Calculated properties

At the the Bethe-Salpeter equation (on r2SCAN's bands, from HSE06's gap) level, vacancy-ordered double perovskite HfCs$_{2}$Br$_{6}$ (gap: HSE06) shows a first bright exciton energy (based on the HSE06 gap) of 3.30 eV.

At the the Bethe-Salpeter equation (on r2SCAN's bands, from HSE06's gap) level, apatite-type Pb$_{5}$As$_{3}$O$_{12}$Cl (gap: HSE06) shows a first bright exciton energy (based on the HSE06 gap) of 4.22 eV.

According to the Bethe-Salpeter equation (on r2SCAN's bands, from HSE06's gap), ordered RbMg$_{0.5}$Cd$_{0.5}$Br$_{3}$ (space group P4/m, tetragonal) (gap: HSE06) has a first bright exciton energy (based on the HSE06 gap) of 3.03 eV.

At the the Bethe-Salpeter equation (on r2SCAN's bands, from HSE06's gap) level, PtPbF$_{6}$ (space group R$\bar{3}$, rhombohedral) (gap: HSE06) shows a first bright exciton energy (based on the HSE06 gap) of 3.76 eV.

At the the Bethe-Salpeter equation (on r2SCAN's bands, from HSE06's gap) level, MgBa$_{2}$Cl$_{6}$ (space group P2$_{1}$/c, monoclinic) (gap: HSE06) shows a first bright exciton energy (based on the HSE06 gap) of 5.89 eV.

At the the Bethe-Salpeter equation (on r2SCAN's bands, from HSE06's gap) level, MoLi$_{2}$O$_{4}$ (space group I$\bar{4}$2d, tetragonal) (gap: HSE06) shows a first bright exciton energy (based on the HSE06 gap) of 3.40 eV.

According to the Bethe-Salpeter equation (on r2SCAN's bands, from HSE06's gap), Hg$_{5}$Cs$_{2}$Br$_{2}$Cl$_{10}$ (space group C2/m, monoclinic) (gap: HSE06) has a first bright exciton energy (based on the HSE06 gap) of 2.91 eV.

At the the Bethe-Salpeter equation (on r2SCAN's bands, from HSE06's gap) level, MoCdTeO$_{6}$ (space group P$\bar{4}$2$_{1}$m, tetragonal) (gap: HSE06) shows a first bright exciton energy (based on the HSE06 gap) of 3.59 eV.

According to the Bethe-Salpeter equation (on r2SCAN's bands, from HSE06's gap), CoSr$_{2}$H$_{5}$ (space group P4/nmm, tetragonal) (gap: HSE06) has a first bright exciton energy (based on the HSE06 gap) of 1.09 eV.

At the the Bethe-Salpeter equation (on r2SCAN's bands, from HSE06's gap) level, ThOF$_{2}$ (space group P2$_{1}$/m, monoclinic) (gap: HSE06) shows a first bright exciton energy (based on the HSE06 gap) of 5.51 eV.

According to the Bethe-Salpeter equation (on r2SCAN's bands, from HSE06's gap), VNaRb$_{2}$O$_{4}$ (space group P2$_{1}$/m, monoclinic) (gap: HSE06) has a first bright exciton energy (based on the HSE06 gap) of 3.05 eV.